Simulation summary

## (101) surface of α-cristobalite SiO₂ with 4.9 Q³ silanols/nm², band of the bend of OH bonded to Si (mixed with the Si-O stretch of OH bonded to Si; motion of the slab's own bonds; the higher in wavenumber of 2 such; 2 modes per cell) at the reacting site before the step O-SiMe3* + SiCl4 → O-SiCl3* + SiMe3Cl (earlier: SiMe3(NMe2) binds at O-H and loses NMe2 as HNMe2), 1.6 nm² supercell
rev-vdW-DF2 results
remark: such values missed their lab check in r2SCAN+rVV10
intensity-weighted band centre (harmonic): 965 cm⁻¹